First-principles data

When Hf1 N4 Ta2 V1 [P4mm] (lattice fixed to that of Ta2NbVN4) is calculated with r²SCAN, the DOS near E_F (about ±0.2 eV) is 0.433 states/eV per atom. When WMoSn [I4/mmm] (-0.5% biaxial strain in the (001) plane) is calculated with HSE12s, the DOS near E_F (about ±0.2 eV) is 0.224 states/eV per atom, the strain energy is 1.214 meV atom⁻¹ and the mean in-plane stress σ_∥ (positive = tensile) is -1.974 GPa. When TiPdGe [P-62m] is calculated with N12, the DOS near E_F (about ±0.2 eV) is 0.498 states/eV per atom. When Cd1 Se4 Sn3 [P4/mmm] is calculated with HSE, the DOS near E_F (about ±0.2 eV) is 0.046 states/eV per atom. When Co2RuAl3 [P4/mmm] is calculated with r²SCAN, the DOS near E_F (about ±0.2 eV) is 0.348 states/eV per atom. When C1 Y2 Zn1 [P6_3/mmc] is calculated with HSE (remark: doubtful: it relaxed to a cell whose proportions differ from the given one's by over 8%), the DOS near E_F (about ±0.2 eV) is 0.729 states/eV per atom. We ran HSE on Ag1 La1 Si1 [I4_1md] and found that its DOS near E_F (about ±0.2 eV) is 0.477 states/eV per atom. We ran DFT-LDA on Co3 N1 [P-6m2] and found that its DOS near E_F (about ±0.2 eV) is 0.899 states/eV per atom, its mean magnitude of the group velocity on the Fermi surface is 2.202 10⁵ m/s, its spin polarisation of the electronic states near the Fermi level is -44.10 % and its highest spin moment of any atom is 1.784 μ_B. When Au2 Si5 Sr2 Zn1 [Amm2] (uniaxially strained by +0.5% along [100]) is calculated with HSE, the DOS near E_F (about ±0.2 eV) is 0.319 states/eV per atom. When Ni2 Se1 [Cmcm] is calculated with DFT-LDA, the DOS near E_F (about ±0.2 eV) is 1.124 states/eV per atom. When C1 Ca2 Cd1 Ir1 [P4/mmm] (lattice fixed to that of Ca2IrAgC) is calculated with HSEsol, the DOS near E_F (about ±0.2 eV) is 0.315 states/eV per atom. When Ti4SiCN2 [Pmm2] (on the lattice of Mo4SiCN2) is calculated with r²SCAN, the DOS near E_F (about ±0.2 eV) is 0.545 states/eV per atom.